First-principles data

Crystal	System	Functional	Remark	Result
CH<sub>2</sub>NC(CH<sub>3</sub>)NC(ads) → CHNC(CH<sub>3</sub>)NC(ads) + H(ads) on the Ru(10-15) surface	-	optB88-vdW//rev-vdW-DF2	not checked against measurements	reaction energy (each species adsorbed separately) -0.07 eV
AlH<sub>3</sub>(ads) → AlH<sub>2</sub>(ads) + H(ads) on the Mo(110) surface	-	RPBE//rev-vdW-DF2	this method puts whole depositions too far uphill	reaction energy (each species adsorbed separately) -0.23 eV
the reaction Si2H6* + F* → SiH3SiH2* + HF* on Si-terminated IrSi(011) (axes b < a < c)	-	RPBE//rev-vdW-DF2	not checked against measurements; an adsorbate has partly split	reaction energy (each species adsorbed separately) -0.29 eV
Si<sub>30</sub>C<sub>10</sub>O<sub>55</sub>H<sub>30</sub> supercell representing OSG (SiCOH) with 1 terminal methyl per 3 Si	reaction Si-O + H2 → Si-H + H-O of one molecule with one Si-O bond, single typical site: bond length 1.61 Å, Si under attack with 4 O neighbors, departing O with 2 Si neighbors and a bond angle of 132°	PBE0-D3(BJ) on r2SCAN+rVV10 geometries	the same calculation in r2SCAN+rVV10 missed its lab check on reaction energies; the glass is a bond-switching model	reaction energy (from the free gas and the empty glass, negative if favourable) 1.49 eV